When Fe at the Ga position complexed with the Be interstitial in wurtzite GaN (charge +2, spin 5/2, about Cs symmetry, nucleus: Fe with 4 N at 1.95 to 2.10 Å, part of the defect and with the most spin) is calculated with HSE06 hybrid DFT (remark: transition-metal guests' couplings missed their lab check; the orbital term is left out, and may be large), the isotropic ⁵⁷Fe hyperfine coupling a is -14.8 MHz and the axial ⁵⁷Fe hyperfine coupling b (A∥ = a + 2b) is -0.16 MHz.